Computed values

Hf1 Se1 Te1, neutral Hf vacancy (next to 4 Se and 2 Te) in a sheet, 27-atom cell by r²SCAN (remark: doubtful) → VBM depth below vacuum 5.5 eV
corundum-type In$_2$O$_3$ in R$\bar{3}$c, no. 167, (11$\bar{2}$0) surface, 8.3 Å film by HSE → VBM depth below vacuum 7.5 eV; vs observed: In2O3 (Ia-3): ionisation energy 8.15 eV
Mg1 O1 in P6$_3$mc, no. 186, (11$\bar{2}$0) surface, 8.1 Å film by SCAN → VBM depth below vacuum 5.8 eV; vs observed: Mg1 O1 (Fm-3m): ionisation energy 6.7 eV (MIES)
Pb1 Sn1 Te2, (11$\bar{2}$0) slab, about 9 Å thick ({110} on the underlying cubic axes) by rev-vdW-DF2 → VBM depth below vacuum 4.6 eV
Al3 B5 N5 P3 in Cm, no. 8, freestanding sheet, 1 layer by LDA (remark: doubtful) → VBM depth below vacuum 5.0 eV
Cu1 La1 S2 in P3m1, no. 156, (11$\bar{2}$0) surface, 6.1 Å film by r2SCAN+rVV10 → VBM depth below vacuum 4.2 eV
Cd2 Mg1 O3 in Cmc2$_1$, no. 36, (100) surface, 15.8 Å film by GGA-PBEsol → VBM depth below vacuum 6.0 eV
Ge1 Hf1 O8 Ti2 in Immm, no. 71, (010) surface, 9.7 Å film by r2SCAN+D3(BJ)-ATM → VBM depth below vacuum 7.6 eV
As1 Cs1 H1 in C2/m, no. 12, (010) surface, 5.6 Å film by HSEsol → VBM depth below vacuum 2.0 eV
Ge3 Se4 in C2/m, no. 12, (010) surface, 7.4 Å film by PBEsol+D3(BJ) → VBM depth below vacuum 5.2 eV
Pb1 S1 Se1 Sn1 in P2$_1$/m, no. 11, (010) surface, 8.4 Å film by HSE12s → VBM depth below vacuum 5.1 eV
Be3 O4 Zn1 in I$\bar{4}$2m, no. 121, (100) surface, 6.0 Å film by r2SCAN+D3(BJ)-ATM → VBM depth below vacuum 6.8 eV